Calculated properties

LDA predicts that Be-doped polar orthorhombic HfO₂ (Pca2₁) with Be on 3.12% of cation sites and charge-compensating vacancies on 1.56% of O sites ((111) film, +2% biaxial strain, one Hf₃₁BeO₆₃ SQS) (remark: not checked against measurements) has an a-axis length of 5.226 Å, a unit-cell dimension along the b axis of 5.035 Å and a unit-cell parameter c of 5.013 Å. CCSD(T)//ωB97X-D3(BJ) gives the gas-phase dissociative ionization e⁻ + AlHF2 → AlHF + F⁺ + 2 e⁻ (remark: not checked against measurements) a thermochemical threshold Eth(0 K) of 24.15 eV. r2SCAN predicts that the 12 non-hydroxyl O atoms (those within 4 Å of the defect) at interstitial H (charge -1; as a hydroxyl; nearest metals Ga at 2.4 Å, Zn at 2.7 Å, In at 2.7 Å, Ga at 2.9 Å and Ga at 3.0 Å) in amorphous InGaZnO4 (remark: not checked against measurements; a learned potential made the glass; metals trap two of the electrons, and in HSE06 such forms are almost never as stable as charge +1; includes a lasting rearrangement of the glass; without the cell's charged background, about 0.2 eV higher per unit of positive charge) has a site-averaged initial-state O 1s CLBE shift relative to the same sites without the defect of -0.04 eV. r2SCAN predicts that interstitial O₂ in amorphous In-Ga-O (In:Ga = 3:1) (charge 0, as a triplet O2 molecule, with O bonded to no metal, and O bonded to In at 2.49 Å) (remark: a learned potential made the glass) has a length of the O-O bond of 1.213 Å, an ω_max of the defect (harmonic, host fixed) of 1499 1/cm and a mean atoms-in-molecules (AIM) charge of that oxygen of -0.08 e. r²SCAN ΔSCF on r²SCAN+rVV10 geometries gives a C atom (in C2H5S; bonded to 3 H and C) of reacted EtSH (split into C2H5S (on Rh) and H (on Rh)) on clean Rh(111) surface (at a coverage of 1.01/nm²) (remark: not checked against measurements; other products may be lower) a core-level C 1s binding-energy shift (relative to C bonded to 3 H and C in gaseous EtSH, after adding the adsorbate-free surface's work function) of -0.87 eV, an initial-state part of the C 1s shift (relative to C bonded to 3 H and C in gaseous EtSH, after adding the adsorbate-free surface's work function) of 1.13 eV and a final-state (screening) part of the C 1s shift (relative to C bonded to 3 H and C in gaseous EtSH, after adding the adsorbate-free surface's work function) of -2.00 eV. ωB97X-D3(BJ) gives the reactant complex of the gas-phase reaction MoH2Cp2 + SiF(OSiH3)3 → MoHCp2F + SiH(OSiH3)3 (singlet; second reactant: a molecular model of a fluoride; surface modeled: silica) a r_Mo–H (bond cleaved in the reaction) of 1.67 Å, a MBO(Mo–H) for the bond broken during the reaction of 0.80, a r_Si–F (bond cleaved in the reaction) of 1.59 Å, a MBO(Si–F) for the bond broken during the reaction of 1.15, a Mo–F separation for the bond created by the reaction of 4.21 Å and a Mayer bond order (MBO) of the Mo–F bond created during the reaction of 0.00. ωB97X-D3(BJ) predicts that gaseous TiBr3⁻ (triplet, anion of: titanium tribromide) has a zero-point energy correction of 0.061 eV. rev-vdW-DF2//r²SCAN+rVV10 predicts that a neutral P atom on As's site in clean GaAs(111)B-2×2 (1.66 nm² cell) (remark: r2SCAN+rVV10 missed its lab check) has a segregation energy from the fifth atomic layer to an adatom's place (negative if favourable) of 0.33 eV, a segregation energy from the fifth atomic layer to the top atomic layer (a site that bears an adatom) (negative if favourable) of 0.05 eV, a segregation energy from the fifth atomic layer to the top atomic layer (a threefold site) (negative if favourable) of 0.20 eV and a segregation energy, E(atomic layer 3) − E(atomic layer 5) of -0.07 eV. ωB97M-V//ωB97X-D3(BJ) predicts that gaseous GeCl(NH2) (name: amidochlorogermanium) has a ground-state 2S + 1 value of 1. PBEsol predicts that Ruddlesden-Popper Sr3Ti2O7 with 2 Pb for Sr in 2 formula units (lowest arrangement found, stress-free, space group P-1, the ideal Ruddlesden-Popper cell's axes a ≤ b, single domain at 0 K and fixed strain) (remark: the same calculation in r2SCAN+rVV10 missed its lab check) has a mean static relative permittivity of 106, a static dielectric constant ε0 in the a direction of 192, a static relative permittivity along the b axis of 59.2 and a static dielectric constant along c of 66.2. r²SCAN with semicore states gives an O atom (bonded to 2 In and 1 Ga at 1.87 to 2.14 Å) in a-InGaZnO (In:Ga:Zn = 2:3:1) (quenched, defect-free, sample ID 2) (remark: such values missed their lab check; a learned potential made the glass) a NQCC C_Q for ¹⁷O of -4.16 MHz. ωB97X-D3(BJ) gives gaseous WClBr4⁺ (singlet, cation of: tetrabromochlorotungsten) a largest bromine–tungsten–chlorine bond angle of 180 °. ωB97X-D3(BJ) gives gaseous Ir(cyclo[C(CH2CH2)CHCHCHCH])(cod) (cod: 1,5-cyclooctadiene) a dipole moment μ of 1.15 D. PBEsol ΔSCF on r²SCAN+rVV10 geometries predicts that a C atom (bonded to H, N and C; one of 2 alike) of intact adsorbed pyridine on amorphous SiO₂ with 4.1 F atoms/nm² (at a coverage of 0.69/nm²) (remark: not checked against measurements; one small patch, and a learned potential made the glass; the surface is metastable, as it has a lower form) has a core-level C 1s binding-energy shift (relative to C bonded to H, N and C in gaseous pyridine) of 0.81 eV. PBE0-D3(BJ)//ωB97X-D3(BJ) gives gaseous Mo(NtBu)(NH2)2⁻ (doublet, anion of: diamido(tert-butylimido)molybdenum) an electronic energy difference E(quartet) − E(doublet) of 0.31 eV. HSE06 (relaxed in HSE06) predicts that a-In-Zn-O (In:Zn = 1:2) containing an H_i defect (simulation cell of 156 atoms, sample ID 3) (remark: a learned potential made the glass; the activation energy is too high, to judge by measurements) has a percolation barrier for migration, referenced to the deepest site, charge +1 of 1.47 eV. r²SCAN+rVV10 predicts that Sr-doped polar orthorhombic ZrO₂ (Pca2₁) with Sr on 3.12% of cation sites and charge-compensating vacancies on 1.56% of O sites (relaxed lattice parameters and positions (zero stress), one Zr₃₁SrO₆₃ SQS, no configurational averaging) (remark: not checked against measurements) has a mean optical dielectric constant of 4.99. r²SCAN+rVV10 gives the etch step (*N)2(*NH)Si(NH2) + HI(g) → (*N)2(*NH)SiI + NH3(g) (HI replacing NH2) on β-Si₃N₄(0001) terminated with 6.0 NH₂/nm² and 6.0 NH/nm² (1.50 nm² supercell) (remark: the saddle covers only a later part of the step; the saddle may be that of another motion) a r(Si-I) at the TS, bond formed of 3.60 Å, a r(N-H) at the TS, bond formed of 1.01 Å, an I-H separation at the saddle point (bond broken in the reaction) of 2.82 Å, a Si-N separation at the saddle point (bond broken in the reaction) of 3.06 Å and a lower bound on ν‡, the imaginary frequency at the saddle point of 117 1/cm. PBE0-D3(BJ)//ωB97X-D3(BJ) gives an intermediate of the gas-phase ligand exchange Cu(iPr-amd) + AlCl3 → CuCl + Al(iPr-amd)Cl2 (singlet, with both the old and the new bonds; iPr-amd: N,N'-diisopropylacetamidinate) (remark: not checked against measurements) a 298 K enthalpy referenced to the isolated reactants of -293.1 kJ/mol. RPBE predicts that the He–vacancy complex in Ni (Fm3̄m, No. 225) (spin-polarized, FM order) (remark: not checked against measurements) has a log₁₀ cv for 50% He trapping at 100 °C (cv in vacancies per host atom) of -36.4, a log₁₀ cv for 50% He trapping at 400 °C (cv in vacancies per host atom) of -20.0 and a log₁₀ cv for 50% He trapping at 800 °C (cv in vacancies per host atom) of -12.4. LDA predicts that TiO₂ (anatase, 16 f.u. cell, 1 Ge in place of Ti) (stress-free, space group P-4m2, the ideal anatase cell's axes a ≤ b, single domain at 0 K and fixed strain) (remark: the same calculation in r2SCAN+rVV10 missed its lab check) has a mean static relative permittivity of 39.1, a static dielectric constant ε0 in the a direction of 45.9, a static relative permittivity along the b axis of 45.9 and a static dielectric constant along c of 25.5. rev-vdW-DF2 gives SiH₂Cl on Si-terminated C54 TiSi₂(111) with a preadsorbed bromine density of 8.8 × 10¹⁴ atoms/cm² (supercell area of 1.36 nm²) (remark: this method missed its lab check on clean surfaces; the surface itself rearranges; the layer has a lower arrangement that the search missed; the search may have missed a lower arrangement of the layer; may include a further rebuilding of the surface; the layer is metastable) a formation energy taking SiH₄(g), HCl(g) and H₂(g) as reference states of -0.59 eV and a weakening of adsorption relative to the clean surface (positive if weaker) of 0.76 eV. rev-vdW-DF2//r²SCAN+rVV10 gives the nitrogen adatom on unpassivated Ge(100) with dimers buckled in a p(2×2) pattern (surface coverage 0.78 /nm²) (remark: the same calculation in r2SCAN+rVV10 missed its lab check; the gap nearly closes, so it's sensitive to the cell and method; a bond of the surface opens) an energy of adsorption, negative when adsorption is favorable of -4.21 eV and an adsorption energy E_ads, with ½ E(N₂) as the adsorbate reference of 0.94 eV. DD-PBE0 on HSE06 geometries predicts that an Al_Hf center in ferroelectric orthorhombic HfO₂ (charge +1, spin 1, about C1 symmetry, nucleus: Al with 6 O at 1.92 to 2.02 Å, part of the defect, 1.96 Å from the atom with the most spin) (remark: a lower, rearranged state exists; the electron may be partly the host's own) has a ²⁷Al quadrupolar coupling constant of 6.29 MHz and a net spin within the atom's Voronoi cell of -0.015 electrons. harmonic transition-state theory on optB88-vdW//rev-vdW-DF2 gives the elementary step WCl₆* + SiI₃* → WCl₅* + SiClI₃* on Si-terminated tetragonal WSi₂(112) (remark: the same calculation in rev-vdW-DF2 missed its lab check on barriers; only an estimate, as no saddle converged; further bonds break past the saddle) a log10 of the forward rate constant in site⁻¹ s⁻¹ at 200 °C and unit coverages of -0.3, a log10 of the forward rate constant in site⁻¹ s⁻¹ at 300 °C and unit coverages of 1.9 and a log10 of the forward rate constant in site⁻¹ s⁻¹ at 400 °C and unit coverages of 3.5. r2SCAN predicts that oxygen-vacancy–hydrogen complex near the interface of an amorphous HfO₂ film on amorphous InGa₃Zn₂O₈ (0.7 Å into the a-InGa₃Zn₂O₈ from interface 2) (remark: one site in one model; a lower structure may be missing; the passivant doesn't stay bonded at the defect; a nearby site is lower; a lower state of another sort isn't counted; includes a wider rearrangement of the stack; its depth differs with its charge; not checked against measurements) has an energy change on passivation, atoms exchanged with H₂ molecules, Fermi level at midgap of amorphous InGa₃Zn₂O₈ (negative if exothermic) of -1.12 eV. r²SCAN+rVV10//rev-vdW-DF2 gives the reaction MoCp2Cl* + Al(CH3)3Cl* → Mo(CH3)Cp2Cl* + Al(CH3)2Cl* on Mo(110) (remark: the same calculation in rev-vdW-DF2 missed its lab check; a pose with a barely broken bond is lower; close to its periodic image, so may depend on the cell's size; the barrier may be far too high, as the path may not begin at the reactant's lowest pose; only an estimate, as no saddle converged) an E_act vs. separately adsorbed reactants of 2.20 eV. LDA on PBEsol geometries predicts that randomly placed Al atoms on Sc sites in Al2Sc (Fd-3m) (5.9 per 100 lattice sites, or 18% of the Sc sites) has a DOS at EF of 0.58 states/(eV atom). r2SCAN predicts that a Zn atom (bonded to 4 O; 3.68 Å from the defect) at an O vacancy holding two H (charge +2; as one H on metal and a hydroxyl; the missing O was bonded to 1 Ga and 2 Zn; nearest metals Ga at 1.8 Å, Zn at 1.9 Å, Zn at 2.9 Å, Ga at 3.3 Å and Zn at 3.4 Å) in a-InGaZnO (In:Ga:Zn = 1:1:4) (remark: such values missed their lab check; a learned potential made the glass) has a ⁶⁷Zn quadrupole coupling constant (C_Q) of 13.5 MHz and a quadrupole asymmetry parameter η of 0.84. LDA on r²SCAN+rVV10 geometries predicts that a zero-bias junction of w-GaN(0001) with Ta-terminated TaC(111) on both sides (t = 8 cation layers, B1 TaC strain-matched to the film, single-domain state) (remark: not checked against measurements; an interface reacted; a band edge is near the Fermi level in r2SCAN+rVV10, so carriers may spill into the film) has an Ez in the film (+z along the out-of-plane polarization) of -2.2 MV/cm. r2SCAN gives an In atom (neighbours O at 2.11, 2.17, 2.18, 2.19, 2.21 and 2.23 Å; nearest metal Zn at 2.88 Å; 3.48 Å from the defect) at an O vacancy holding one H (charge 0; as H on metal; the missing O was bonded to 2 In and 2 Zn; nearest metals Zn at 1.9 Å, In at 2.0 Å, Zn at 2.0 Å, In at 2.5 Å and In at 3.5 Å) in amorphous In-Ga-Zn oxide (In:Ga:Zn = 2:1:3) (remark: not checked against measurements; a learned potential made the glass; it may ionize in a larger cell; this method's Ga and In couplings were 30 to 70% too small in two measured radicals; the isotropic part lacks core polarization; this form is never the stable one in HSE06) an A_iso(¹¹⁵In) of 74.0 MHz, a ¹¹⁵In hyperfine coupling tensor principal component (smallest in magnitude) of 72.5 MHz, an A_mid(¹¹⁵In) (hyperfine principal value of intermediate magnitude) of 73.1 MHz and a principal hyperfine parameter Aii of ¹¹⁵In (largest in magnitude) of 76.3 MHz. ωB97M-V//ωB97X-D3(BJ) predicts that gaseous Au(C2H4)⁻ (in loosely held pieces, anion of: (ethylene)gold) has a ground-state 2S + 1 value of 1.